First-principles data

Q: What does a mean-field microkinetic model on optB88-vdW//rev-vdW-DF2 (worse than guessing on published processes) give for thermal ALD of Rh on Rh(211) from Rh(CH2CHCH2)(CO)2, then H2 (doses: 10 Pa for 2 s then 100 Pa for 10 s, with 5 s purges) (remark: this model missed its lab check; every site acts as a step edge in the model; the precursor already loosens a ligand as it lands; the model has no sink for the precursor's carbon, so any that stays limits growth; self-limited growth, with solid C favoured)?
A: The net growth per cycle (GPC) of Rh at 200 °C is 4.1 atoms/nm².